DFT results

* α-quartz silicon(IV) oxide, rhenium atom occupying a silicon lattice site (Re_Si), q = +2, S = 1/2, approximately C2 symmetry: DFT-HSE06 sum of O atomic spin populations 0.33 electrons, sum of Re atomic spin populations 0.66 electrons, sum of Si atomic spin populations 0.01 electrons